DFT results

crystal  case  functional  remark  Hf 4f7/2 core ionization energy (relative to the vacuum level of the surface with no adsorbate, calibrated using one experimental peak) [eV]
amorphous HfO$_{2}$ with 6.7 OH groups/nm²  surface Hf atom (bonded to 6 O, and to O of the adsorbate; 3.0 Å below the adsorbate-free surface's top heavy atom) beside the adsorbed product of the step O-AlMe2* + H2O → O-AlMe(OH)* + CH4 (earlier: AlMe3 monomer binds at O-H and loses Me as CH4), at a coverage of 0.84/nm²  PBEsol ΔSCF on r²SCAN+rVV10 geometries  its lab check passed, but had no case like this; one small patch, and a learned potential made the glass; its calibration, in a metal, may not carry over; the product may have lower forms; less sure for a transition metal in a compound  20.64